Computed values

Al₉MoTaTi (space group #42); PBEsol (remark: doubtful: it includes the strain energy of another functional's geometry); ΔHf: -0.35 eV per atom
AlGaInP₃ (space group #156); PBEsol; ΔHf: -0.36 eV per atom
Sn₃HfO₈ (space group #10); PBEsol (remark: doubtful: it includes the strain energy of another functional's geometry); ΔHf: -2.19 eV per atom
AlIn₂N₃ (space group #12); PBE; ΔHf: 0.01 eV per atom